Simulation summary

When Ga3InBAs5 [R3m, No. 160] is calculated with vdW-DF-cx (remark: doubtful: it includes the strain energy of another functional's geometry), the formation energy from the elements is -0.08 eV per atom.